## NbVW (space group P4/nmm)
DFT-r2SCAN results
electrical resistivity at 300 K: 18.8 μΩ-cm

## LaOs2Al2B (space group P4/mmm)
DFT-PBEsol results
electrical resistivity at 300 K: 31.9 μΩ-cm

## RhCu3 (space group Cmmm)
DFT-PBEsol results
electrical resistivity at 300 K: 8.0 μΩ-cm

## MgPt4PdSb (space group P4/mmm)
DFT-PBEsol results
electrical resistivity at 300 K: 10.9 μΩ-cm

## Zr2MgIn (space group I4/mmm)
DFT-r2SCAN results
electrical resistivity at 300 K: 32.7 μΩ-cm

## MgRuAs (space group P4/nmm)
DFT-PBEsol results
electrical resistivity at 300 K: 73.6 μΩ-cm

## ZrVNb2N4 (space group Pmm2)
DFT-r2SCAN results
electrical resistivity at 300 K: 60.1 μΩ-cm

## TaAgPtPd (space group I-4m2)
DFT-PBEsol results
electrical resistivity at 300 K: 45.1 μΩ-cm

## TiIrRhCu (space group Pmmm)
DFT-PBEsol results
electrical resistivity at 300 K: 26.3 μΩ-cm

## SrPtAs (space group P-6m2)
DFT-PBEsol results
remark: doubtful
electrical resistivity at 300 K: 35.2 μΩ-cm

## ZrPdGeSi (space group Pmn2_1)
DFT-PBEsol results
remark: doubtful
electrical resistivity at 300 K: 73.8 μΩ-cm

## MoAl5 (space group P-62m)
DFT-PBEsol results
electrical resistivity at 300 K: 31.0 μΩ-cm

## Mg2Ni3As (space group R-3m)
DFT-r2SCAN results
electrical resistivity at 300 K: 14.2 μΩ-cm

## BaNiSn3 (space group I4mm)
DFT-r2SCAN results
electrical resistivity at 300 K: 20.9 μΩ-cm

## Hf4PtCu (space group P4/mmm)
DFT-PBEsol results
electrical resistivity at 300 K: 37.1 μΩ-cm

## ZrMoN (space group P4/nmm), [110] axis strained uniaxially by +0.5%
DFT-r2SCAN results
electrical resistivity at 300 K: 19.7 μΩ-cm

## TiCuZnAl (space group F-43m), on the lattice of TiPdZnAl
DFT-r2SCAN results
electrical resistivity at 300 K: 27.1 μΩ-cm

## ordered Ta2Ge0.5Si0.5 (space group I422)
DFT-PBEsol results
electrical resistivity at 300 K: 44.8 μΩ-cm

## MgTiPt6 (space group P4/mmm)
DFT-r2SCAN results
electrical resistivity at 300 K: 18.8 μΩ-cm

## Sc3ZrAs2 (space group P-4m2)
DFT-r2SCAN results
electrical resistivity at 300 K: 49.1 μΩ-cm

## Ti6Si2P (space group P-62m), keeping the Ti6Ga2P lattice
DFT-PBEsol results
electrical resistivity at 300 K: 33.8 μΩ-cm

## Ti3Ir2CuGa2Al (space group Amm2)
DFT-r2SCAN results
remark: doubtful
electrical resistivity at 300 K: 94.3 μΩ-cm

## Pt3Zn (space group P-6m2)
DFT-r2SCAN results
electrical resistivity at 300 K: 9.6 μΩ-cm

## CoPtSi4 (space group P4/mmm), P = 3 GPa
DFT-r2SCAN results
electrical resistivity at 300 K: 14.0 μΩ-cm